DFT results

## (101) face of α-cristobalite SiO2 carrying 4.9 Si-CH3 per nm², etch step (*O)3Si(CH3) + HF(g) + NH3(g) → (*O)2SiF(CH3) + *OH + NH3(g) (HF breaking the Si-O back bond, with NH3 as the proton's relay), 1.63 nm² slab model
r²SCAN+rVV10 results
remark: this method missed its lab check on barriers; the saddle may be that of another motion
activation barrier (from the adsorbed state): 1.08 eV
transition-state energy (relative to the separated reactants): 0.06 eV
reverse barrier (from the adsorbed products): 0.33 eV
overall barrier (largest rise from any state to a later one, desorption included): 1.08 eV